We ran r2SCAN+rVV10//rev-vdW-DF2 on the reaction CH3CH(CH3)NC(CH3)NC(CH3)CH3* → CH3CH(CH3)NC(CH3)NC(CH2)CH3* + H* on Al/Ni-terminated NiAl(110) (remark: the same calculation in rev-vdW-DF2 missed its lab check) and found that its reaction barrier measured from the adsorbed reactant is 0.70 eV and its transition-state energy relative to the gas-phase reactant is -1.24 eV.